Computed values

Q: What does Hartree-Fock give for NaLaIn₂I₆ [R3] ([0001] axis strained uniaxially by -1.5%)?
A: The calculated band gap is 8.56 eV.